According to optB86b-vdW, GeICl4 (P-1) has a mass density of 2.95 g/cm^3.
At the r²SCAN+rVV10 level, RbGeBr₃ (P2₁) shows a mass density of 3.89 g/cm^3 and a cohesive energy (E_coh) of 3.04 eV/atom.
At the r²SCAN+rVV10 level, Ac₂O₃ (P3̄m1) shows a mass density of 9.21 g/cm^3, an energy relative to competing phases of -476 meV atom⁻¹ and a cohesive energy (E_coh) of 6.90 eV/atom. Measurements on it find a density of 9.19 g/cm³ (printed as specific gravity).
At the r²SCAN level, Mg6SnSi2 (Immm) (no spin) shows a mass density of 2.61 g/cm^3 and a cohesive energy (E_coh) of 2.75 eV/atom.
According to r²SCAN, RbNaCu2Br4 (I222) has a mass density of 3.69 g/cm^3, an energy relative to competing phases of 41 meV atom⁻¹ and a cohesive energy (E_coh) of 2.96 eV/atom.
According to r²SCAN, LaScN₂ (R3̄m) has a mass density of 5.95 g/cm^3, an energy relative to competing phases of 191 meV atom⁻¹ and a cohesive energy (E_coh) of 6.04 eV/atom.
At the r²SCAN level, BaSrHfTiO6 (P4mm) shows a mass density of 6.81 g/cm^3, an energy relative to competing phases of 38 meV atom⁻¹ and a cohesive energy (E_coh) of 6.71 eV/atom.
According to r²SCAN, ordered ThTe₀.₅Se₀.₅ (P4/mmm) has a mass density of 10.42 g/cm^3, an energy relative to competing phases of 106 meV atom⁻¹ and a cohesive energy (E_coh) of 5.55 eV/atom.
According to r²SCAN+rVV10, ThRh₃B₂ (P6/mmm) has a mass density of 11.51 g/cm^3, an energy relative to competing phases of 53 meV atom⁻¹, a cohesive energy (E_coh) of 6.83 eV/atom and a density of states at the Fermi level of 0.32 per eV per atom.
According to rev-vdW-DF2, RbI₃ (Fmmm) has a mass density of 4.13 g/cm^3.
At the r²SCAN level, Pr₄Sc₃Rh₅O₁₈ (P2₁) shows a mass density of 7.01 g/cm^3 and an energy relative to competing phases of 33 meV atom⁻¹.
According to r²SCAN+rVV10, Ba₅SrC₁₂O₁₂N₁₂ (R3̄) has a mass density of 3.81 g/cm^3, an energy relative to competing phases of -4 meV atom⁻¹ and a cohesive energy (E_coh) of 6.11 eV/atom.
At the r²SCAN level, Zn₃In₂Ge₃N₈ (Pc) shows a mass density of 6.36 g/cm^3, an energy relative to competing phases of 32 meV atom⁻¹ and a cohesive energy (E_coh) of 3.94 eV/atom.
At the r²SCAN+rVV10 level, Tl3OBr (P63/mmc) shows a mass density of 8.88 g/cm^3, an energy relative to competing phases of 9 meV atom⁻¹ and a cohesive energy (E_coh) of 3.06 eV/atom.
At the r²SCAN level, NiSi₂P₃ (Imm2) shows a mass density of 3.35 g/cm^3, an energy relative to competing phases of 5 meV atom⁻¹, a cohesive energy (E_coh) of 4.34 eV/atom and a density of states at the Fermi level of 0.21 per eV per atom.
At the r²SCAN level, Bi₂O₂(TeO₃) (Aem2) shows a mass density of 7.75 g/cm^3, an energy relative to competing phases of -25 meV atom⁻¹ and a cohesive energy (E_coh) of 3.90 eV/atom. Experiment gives it a density of 7.78 g/cm³ (smirnite, specific gravity).
According to r²SCAN+rVV10, Li2ZnGeO4 (Pmn21) has a mass density of 4.24 g/cm^3, an energy relative to competing phases of -20 meV atom⁻¹ and a cohesive energy (E_coh) of 4.62 eV/atom.
At the r²SCAN level, Li2TcSi3 (P63/mmc) shows a mass density of 3.70 g/cm^3, an energy relative to competing phases of 172 meV atom⁻¹, a cohesive energy (E_coh) of 4.12 eV/atom and a density of states at the Fermi level of 0.43 per eV per atom.
At the r²SCAN level, Cs₂Tl₂V₂O₇ (R3̄m) shows a mass density of 5.16 g/cm^3, an energy relative to competing phases of 26 meV atom⁻¹ and a cohesive energy (E_coh) of 4.85 eV/atom.
At the r²SCAN+rVV10 level, BaNI (C2/m) shows a mass density of 4.72 g/cm^3, an energy relative to competing phases of 134 meV atom⁻¹, a cohesive energy (E_coh) of 4.11 eV/atom and a density of states at the Fermi level of 0.22 per eV per atom.
According to rev-vdW-DF2, SrBiI (P4/nmm) has a mass density of 6.67 g/cm^3, an energy relative to competing phases of -34 meV atom⁻¹ and a density of states at the Fermi level of 0.22 per eV per atom.
At the r²SCAN level, Cs7CdBC57 (Pm) shows a mass density of 3.06 g/cm^3, an energy relative to competing phases of 17 meV atom⁻¹, a cohesive energy (E_coh) of 6.82 eV/atom and a density of states at the Fermi level of 0.25 per eV per atom.
According to r²SCAN+rVV10, LiYCu₄Te₄ (P2/m) has a mass density of 6.50 g/cm^3, an energy relative to competing phases of 71 meV atom⁻¹ and a cohesive energy (E_coh) of 3.83 eV/atom.
At the optB86b-vdW level, TeI (R3̄m) shows a mass density of 5.82 g/cm^3 and an energy relative to competing phases of -2 meV atom⁻¹. Experiment gives TeI (β, C2/m) a density of 5.56 g/cm³ (single crystal, X-ray density, X-ray diffraction).